Computed values

Q: What does HSE06-D3(BJ)//r2SCAN+rVV10 give for the etch step (*O)3SiF + HCl(g) → (*O)2SiClF + *OH (HCl breaking the Si-O back bond) on (10-10) α-quartz SiO2 bearing 7.6 vicinal OH groups per nm² (1.31 nm² surface cell) (remark: not checked against measurements)?
A: The adsorption energy before reaction (negative if bound) is -0.51 eV and the reaction energy (from the separated reactants to the product) is 0.21 eV.

Q: What does r2SCAN+rVV10 give for the reaction GeH3CH3(g) → GeH2CH3* + H* (dissociative adsorption) at neighbouring atoms of two dimers in one row (bare Ge and bare Ge) on clean Ge(001)-(2×1) (2.56 nm² surface cell) (remark: not checked against measurements)?
A: The adsorption energy before reaction (negative if bound) is -0.57 eV and the reaction energy (from the separated reactants to the product) is -1.54 eV.